Calculated properties

| compound | theory | remark | adsorption energy (negative if bound) [eV] | formation energy (against Al(s), CH4(g), HCl(g) and H2(g)) [eV] |
|---|---|---|---|---|
| Al(CH3CH(CH2)CH3)2Cl surface species on the (Al,Rh)-terminated RhAl(110) facet | r2SCAN+rVV10//rev-vdW-DF2 | the same calculation in rev-vdW-DF2 missed its lab check; an adsorbate has partly split | -2.42 | 2.20 |